DFT results

β-Si3N4(0001) with 6.0 OH and 6.0 NH per nm², reaction O-H* + MoO2(acac)2 → O-MoO2(acac)* + Hacac (MoO2(acac)2 = bis(acetylacetonato)dioxomolybdenum), 1.50 nm² cell, gas at 10 Pa by transition-state theory on optB88-vdW//r2SCAN+rVV10 (remark: not checked against measurements; the slab has a lower form) => Arrhenius activation energy of the gaseous product's desorption step, 250 °C 0.67 eV, decadic logarithm of the rate constant for release of the gaseous product from the surface in s⁻¹ at 250 °C 11.0
amorphous SiO2 with 4.1 OH per nm², reaction O-H* + Hf(NMe2)4 → O-Hf(NMe2)3* + HNMe2 (Hf(NMe2)4 = tetrakis(dimethylamido)hafnium) at a full inhibitor layer of tris(dimethylamino)(methyl)silane (bound by SiMe(NMe2)3 + H* → SiC5H15N2* + C2H7N; 1.4 per nm²), less one molecule per cell,, 1.45 nm² cell, gas at 10 Pa by transition-state theory on rev-vdW-DF2//r2SCAN+rVV10 (remark: not checked against measurements; an upper limit; one patch of a glass that a learned potential made; other bonds change too; the slab has a lower form; with estimated vibrations) => Arrhenius activation energy of the gaseous product's desorption step, 250 °C 0.49 eV, decadic logarithm of the rate constant for release of the gaseous product from the surface in s⁻¹ at 250 °C 12.1
OH-terminated amorphous Al<sub>2</sub>O<sub>3</sub> (7.2 OH nm⁻²), reaction O-H* + WF6 → O-WF5* + HF, supercell area 1.11 nm², p<sub>gas</sub> = 10 Pa by transition-state theory on rev-vdW-DF2//r2SCAN+rVV10 (remark: not checked against measurements; one patch of a glass that a learned potential made; other bonds change too; the slab has a lower form) => Arrhenius activation energy of the gaseous product's desorption step, 250 °C 0.62 eV, decadic logarithm of the rate constant for release of the gaseous product from the surface in s⁻¹ at 250 °C 9.9
amorphous HfO2 with 6.7 OH per nm², reaction OH* + FC6H4NH2 → C6H5FN* + H2O, 1.19 nm² cell, gas at 10 Pa by transition-state theory on r2SCAN+rVV10 (remark: not checked against measurements; one patch of a glass that a learned potential made) => Arrhenius activation energy of the gaseous product's desorption step, 250 °C 0.90 eV, log10(A<sub>des</sub> / s⁻¹) for the gaseous product at 250 °C 16.8, decadic logarithm of the rate constant for release of the gaseous product from the surface in s⁻¹ at 250 °C 8.2